According to harmonic transition-state theory on r2SCAN+rVV10//rev-vdW-DF2, the reaction Ir(C2H4)2(acac)* → Ir(CH3C(O)CC(CH3)O)(C2H4)2* + H* on Ir(211) precovered with 5.5 H per nm² (1.82 nm² cell, acac: acetylacetonate) (remark: the same calculation in rev-vdW-DF2 missed its lab check on clean surfaces' barriers; may be too fast, as any rise to the separated fragments isn't counted) has a log10 of the rate constant of the forward reaction in s⁻¹ at 200 °C of 3.8, a log10 of the rate constant of the forward reaction in s⁻¹ at 300 °C of 5.5, a log10 of the rate constant of the forward reaction in s⁻¹ at 400 °C of 6.8 and a log10(reaction probability per collision from the gas) at 300 °C, site blocking by the layer ignored of 0.0.
According to harmonic transition-state theory on rev-vdW-DF2, the reaction Hf(NH3)I* → Hf(NH2)I* + H* on Hf/N-terminated HfN(100) (remark: this method missed its lab check on barriers; the barrier may be too low, as DFT didn't follow the whole path) has a log10 of the rate constant of the forward reaction in s⁻¹ at 200 °C of 9.7, a log10 of the rate constant of the forward reaction in s⁻¹ at 300 °C of 10.1, a log10 of the rate constant of the forward reaction in s⁻¹ at 400 °C of 10.4 and a log10 of the reverse rate constant in s⁻¹ at 300 °C, per site at unit coverages of -5.3.
At the harmonic transition-state theory on rev-vdW-DF2 level, the surface step CHCHCHCHCHCCHCH* → CHCHCHCHCCHCH* + CH* on aluminum/copper-terminated η2-CuAl(001), cell axes b < c < a (remark: this method missed its lab check on barriers) shows a log10 of the rate constant of the forward reaction in s⁻¹ at 200 °C of -3.5, a log10 of the rate constant of the forward reaction in s⁻¹ at 300 °C of -0.7, a log10 of the rate constant of the forward reaction in s⁻¹ at 400 °C of 1.3 and a log10 of the reverse rate constant in s⁻¹ at 300 °C, per site at unit coverages of 2.4.
At the harmonic transition-state theory on r2SCAN+rVV10//rev-vdW-DF2 level, the reaction Ru(C2H5)Cp(CO)2* → RuCp(CO)2* + C2H5* on Ru(0001) precovered with 10.1 O per nm² (1.59 nm² cell) (remark: the same calculation in rev-vdW-DF2 missed its lab check on clean surfaces' barriers; may be too fast, as any rise to the separated fragments isn't counted) shows a log10 of the rate constant of the forward reaction in s⁻¹ at 200 °C of 1.6, a log10 of the rate constant of the forward reaction in s⁻¹ at 300 °C of 3.8 and a log10 of the rate constant of the forward reaction in s⁻¹ at 400 °C of 5.4.
At the harmonic transition-state theory on optB88-vdW//rev-vdW-DF2 level, bond cleavage in adsorbed SiHBr2 yielding SiBr2* + H* on the Mo/Si termination of tetragonal MoSi2(110) (remark: the same calculation in rev-vdW-DF2 missed its lab check on barriers) shows a log10 of the rate constant of the forward reaction in s⁻¹ at 200 °C of 6.0, a log10 of the rate constant of the forward reaction in s⁻¹ at 300 °C of 7.3, a log10 of the rate constant of the forward reaction in s⁻¹ at 400 °C of 8.2 and a log10 of the reverse rate constant in s⁻¹ at 300 °C, per site at unit coverages of 6.2.
According to harmonic transition-state theory on rev-vdW-DF2, dissociation of adsorbed CH3C into CH2C* and H* on Al-terminated ZrAl3(110) (D0₂₃ structure) (remark: this method missed its lab check on barriers) has a log10 of the rate constant of the forward reaction in s⁻¹ at 200 °C of 7.5, a log10 of the rate constant of the forward reaction in s⁻¹ at 300 °C of 8.4, a log10 of the rate constant of the forward reaction in s⁻¹ at 400 °C of 9.0 and a log10 of the reverse rate constant in s⁻¹ at 300 °C, per site at unit coverages of 7.8.
At the harmonic transition-state theory on RPBE//rev-vdW-DF2 level, the decomposition of surface-bound Si3H8 to surface-bound SiH3SiHSiH3 and H on Si-terminated CoSi2(111) bearing a Cp precoverage of 4.0 per nm² (slab area 1.49 × 10⁻¹⁴ cm² per cell) (remark: the layer has a lower arrangement that the search missed; the barrier may be too high, as the path starts above the reactants' lowest state; the reactant is unbound in this method, so this means little) shows a log10 of the rate constant of the forward reaction in s⁻¹ at 200 °C of -10.2, a log10 of the rate constant of the forward reaction in s⁻¹ at 300 °C of -6.5 and a log10 of the rate constant of the forward reaction in s⁻¹ at 400 °C of -3.8.
At the harmonic transition-state theory on rev-vdW-DF2 level, the dissociation of adsorbed CH3CH(CH3)OH into adsorbed CH3CH(CH2)OH and H on (CH3)3CN-precovered Mo(110) (2.9 (CH3)3CN per nm²) (slab area 1.75 × 10⁻¹⁴ cm² per cell) (remark: this method missed its lab check on clean surfaces' barriers; may be too fast, as any rise to the separated fragments isn't counted) shows a log10 of the rate constant of the forward reaction in s⁻¹ at 200 °C of 5.0, a log10 of the rate constant of the forward reaction in s⁻¹ at 300 °C of 6.2, a log10 of the rate constant of the forward reaction in s⁻¹ at 400 °C of 7.0 and a log10(reaction probability per collision from the gas) at 300 °C, site blocking by the layer ignored of -7.1.
According to harmonic transition-state theory on optB88-vdW//rev-vdW-DF2, Ta(CH3)3Cl2* → Ta(CH3)3Cl* + Cl* on Ta-precovered, Si-terminated TaSi2(10-12) (17.7 Ta/nm²) (slab area 1.53 × 10⁻¹⁴ cm² per cell) (remark: the same calculation in rev-vdW-DF2 missed its lab check on clean surfaces' barriers; the surface itself rearranges; it may split as it lands; the layer has a lower arrangement that the search missed; the barrier may be far too high, as the path may not begin at the reactant's lowest pose; may be too fast, as any rise to the separated fragments isn't counted) has a log10 of the rate constant of the forward reaction in s⁻¹ at 200 °C of 8.7, a log10 of the rate constant of the forward reaction in s⁻¹ at 300 °C of 9.4 and a log10 of the rate constant of the forward reaction in s⁻¹ at 400 °C of 9.9.
At the harmonic transition-state theory on rev-vdW-DF2 level, the reaction Sc(cyclo[CCHCHCHCH])CpCl* → ScCpCl* + cyclo[CCHCHCHCH]* on Sc/Si-terminated ScSi(010) (axes c < a < b) (remark: this method missed its lab check on barriers; the saddle has no imaginary mode on a rigid slab; DFT didn't follow the whole path) shows a log10 of the rate constant of the forward reaction in s⁻¹ at 200 °C of 0.2, a log10 of the rate constant of the forward reaction in s⁻¹ at 300 °C of 2.5, a log10 of the rate constant of the forward reaction in s⁻¹ at 400 °C of 4.1 and a log10 of the reverse rate constant in s⁻¹ at 300 °C, per site at unit coverages of 10.3.
According to harmonic transition-state theory on RPBE//rev-vdW-DF2, CH3NC* → CH2NC* + H* on Al/Ru-terminated RuAl(110) has a log10 of the rate constant of the forward reaction in s⁻¹ at 200 °C of 1.4, a log10 of the rate constant of the forward reaction in s⁻¹ at 300 °C of 3.2, a log10 of the rate constant of the forward reaction in s⁻¹ at 400 °C of 4.5 and a log10 of the reverse rate constant in s⁻¹ at 300 °C, per site at unit coverages of 4.7.
According to harmonic transition-state theory on optB88-vdW//rev-vdW-DF2, the reaction Mo((CH3)3CN)2(N(CH3)2)2* → Mo(CH3C(CH2)(CH3)N)((CH3)3CN)(N(CH3)2)2* + H* on Si-terminated Mo5Si3(110) (remark: the same calculation in rev-vdW-DF2 missed its lab check on barriers; the barrier may be too low, as DFT didn't follow the whole path) has a log10 of the rate constant of the forward reaction in s⁻¹ at 200 °C of 1.3, a log10 of the rate constant of the forward reaction in s⁻¹ at 300 °C of 3.2, a log10 of the rate constant of the forward reaction in s⁻¹ at 400 °C of 4.6, a log10 of the reverse rate constant in s⁻¹ at 300 °C, per site at unit coverages of 3.2 and a log10 γ at 300 °C, γ = reaction probability per gas-surface collision of 0.0.
According to harmonic transition-state theory on rev-vdW-DF2, the reaction TiBr* + H* → Ti* + HBr* on Si/Ti-terminated C54-TiSi2(131) (axes a < b < c) (remark: this method missed its lab check on barriers; no saddle, and the path may rise further) has a log10 of the forward rate constant in s⁻¹ at 200 °C, per site at unit coverages of -10.7, a log10 of the forward rate constant in s⁻¹ at 300 °C, per site at unit coverages of -6.3 and a log10 of the forward rate constant in s⁻¹ at 400 °C, per site at unit coverages of -3.2.
At the harmonic transition-state theory on optB88-vdW//rev-vdW-DF2 level, the reaction HfCpCl3* → HfCpCl2* + Cl* on Si-terminated HfSi(210) (axes b < c < a) (remark: the same calculation in rev-vdW-DF2 missed its lab check on barriers) shows a log10 of the rate constant of the forward reaction in s⁻¹ at 200 °C of 8.5, a log10 of the rate constant of the forward reaction in s⁻¹ at 300 °C of 9.2, a log10 of the rate constant of the forward reaction in s⁻¹ at 400 °C of 9.7, a log10 of the reverse rate constant in s⁻¹ at 300 °C, per site at unit coverages of 5.2 and a log10 γ at 300 °C, γ = reaction probability per gas-surface collision of 0.0.
According to harmonic transition-state theory on rev-vdW-DF2, cyclo[CCHCHCHCH]* + * → cyclo[CCCHCHCH]* + H* over Rh(100) (remark: this method missed its lab check on barriers) has a log10 of the rate constant of the forward reaction in s⁻¹ at 200 °C of 7.9, a log10 of the rate constant of the forward reaction in s⁻¹ at 300 °C of 8.9, a log10 of the rate constant of the forward reaction in s⁻¹ at 400 °C of 9.5 and a log10 of the reverse rate constant in s⁻¹ at 300 °C, per site at unit coverages of 8.6.
According to harmonic transition-state theory on RPBE//rev-vdW-DF2, dissociation of adsorbed Si3H8 into SiH3SiH2SiH2* and H* on the Ni/Si-terminated (111) surface of NiSi at a Cp precoverage of 1.9 nm⁻² (slab area 1.54 × 10⁻¹⁴ cm² per cell) (remark: getting through the layer probably has a higher barrier; the reactant is unbound in this method, so this means little) has a log10 of the rate constant of the forward reaction in s⁻¹ at 200 °C of 9.8, a log10 of the rate constant of the forward reaction in s⁻¹ at 300 °C of 10.1 and a log10 of the rate constant of the forward reaction in s⁻¹ at 400 °C of 10.3.
At the harmonic transition-state theory on rev-vdW-DF2 level, CHNH2* → NH2* + CH* on Al-terminated NiAl(100) (remark: this method missed its lab check on barriers) shows a log10 of the rate constant of the forward reaction in s⁻¹ at 200 °C of 5.3, a log10 of the rate constant of the forward reaction in s⁻¹ at 300 °C of 6.8, a log10 of the rate constant of the forward reaction in s⁻¹ at 400 °C of 7.9 and a log10 of the reverse rate constant in s⁻¹ at 300 °C, per site at unit coverages of -6.4.
According to harmonic transition-state theory on rev-vdW-DF2, the surface step HCl_ads → Cl_ads + H_ads on tetragonal WSi2(112) (Si-terminated) with 8.0 Cl per nm² preadsorbed (slab area 1.24 × 10⁻¹⁴ cm² per cell) (remark: this method missed its lab check on clean surfaces' barriers; the surface itself rearranges; the layer rearranges into a lower form than its reference; the layer has a lower arrangement that the search missed; counts from the reactant's rearranged layer; may include a further rebuilding of the surface) has a log10 of the rate constant of the forward reaction in s⁻¹ at 200 °C of 6.0, a log10 of the rate constant of the forward reaction in s⁻¹ at 300 °C of 6.9 and a log10 of the rate constant of the forward reaction in s⁻¹ at 400 °C of 7.5.
According to harmonic transition-state theory on optB88-vdW//rev-vdW-DF2, the reaction Ni(CH2CHCH2)(Cp)* → Ni(Cp)* + CH2CHCH2* on Ni-terminated δ-Ni2Si(100) (axes b < a < c) precovered with 22.9 Ni per nm² (slab area 1.05 × 10⁻¹⁴ cm² per cell) (remark: the same calculation in rev-vdW-DF2 missed its lab check on clean surfaces' barriers; an adsorbate's ring lies on the surface, and has nearly left its metal; an adsorbed state may be short-lived; the barrier may be too high, as the path starts above the reactants' lowest state; the program warned about an electronic state; no saddle was found on the path; may be too fast, as any rise to the separated fragments isn't counted) has a log10 of the rate constant of the forward reaction in s⁻¹ at 200 °C of 10.1, a log10 of the rate constant of the forward reaction in s⁻¹ at 300 °C of 10.8 and a log10 of the rate constant of the forward reaction in s⁻¹ at 400 °C of 11.2.
At the harmonic transition-state theory on rev-vdW-DF2 level, AlH(CH3)2* → Al(CH3)2* + H* on Al/Rh-terminated RhAl(110) with 7.9 preadsorbed CH3 per nm² (slab area 1.01 × 10⁻¹⁴ cm² per cell) (remark: this method missed its lab check on clean surfaces' barriers; the surface itself rearranges; the layer rearranges into a higher form than its reference, and a lower one may exist) shows a log10 of the rate constant of the forward reaction in s⁻¹ at 200 °C of 7.5, a log10 of the rate constant of the forward reaction in s⁻¹ at 300 °C of 8.0, a log10 of the rate constant of the forward reaction in s⁻¹ at 400 °C of 8.4 and a log10 of the reverse rate constant in s⁻¹ at 300 °C, per site at unit coverages of 7.4.
According to harmonic transition-state theory on RPBE//rev-vdW-DF2, the reaction PH2* → PH* + H* on Al/Cu-terminated θ-CuAl2(101) has a log10 of the rate constant of the forward reaction in s⁻¹ at 200 °C of 6.1, a log10 of the rate constant of the forward reaction in s⁻¹ at 300 °C of 7.4, a log10 of the rate constant of the forward reaction in s⁻¹ at 400 °C of 8.2 and a log10 of the reverse rate constant in s⁻¹ at 300 °C, per site at unit coverages of 5.7.
According to harmonic transition-state theory on rev-vdW-DF2, the reaction AlH2(Cp)* → AlH(Cp)* + H* on Al/Co-terminated CoAl(110) (remark: this method missed its lab check on barriers; an adsorbate's ring lies on the surface, and has nearly left its metal) has a log10 of the rate constant of the forward reaction in s⁻¹ at 200 °C of 12.9, a log10 of the rate constant of the forward reaction in s⁻¹ at 300 °C of 13.0, a log10 of the rate constant of the forward reaction in s⁻¹ at 400 °C of 13.0 and a log10 of the reverse rate constant in s⁻¹ at 300 °C, per site at unit coverages of 12.0.
According to harmonic transition-state theory on RPBE//rev-vdW-DF2, Zr(CH3O)(CH3)* → Zr(CH3O)* + CH3* on the Si-terminated ZrSi2(021) surface (c < a < b) has a log10 of the rate constant of the forward reaction in s⁻¹ at 200 °C of 10.8, a log10 of the rate constant of the forward reaction in s⁻¹ at 300 °C of 11.2, a log10 of the rate constant of the forward reaction in s⁻¹ at 400 °C of 11.4 and a log10 of the reverse rate constant in s⁻¹ at 300 °C, per site at unit coverages of 4.0.
At the harmonic transition-state theory on r2SCAN+rVV10//rev-vdW-DF2 level, Mo(NH2)I2_ads + H_ads → Mo(NH2)I_ads + HI_ads on Mo2N(001) (β phase, Mo/N-terminated) (remark: the same calculation in rev-vdW-DF2 missed its lab check on barriers; the program warned about an electronic state; no saddle, and the path may rise further) shows a log10 of the forward rate constant in s⁻¹ at 200 °C, per site at unit coverages of -8.7, a log10 of the forward rate constant in s⁻¹ at 300 °C, per site at unit coverages of -4.7, a log10 of the forward rate constant in s⁻¹ at 400 °C, per site at unit coverages of -1.8 and a log10 of the reverse rate constant in s⁻¹ at 300 °C, per site at unit coverages of 13.1.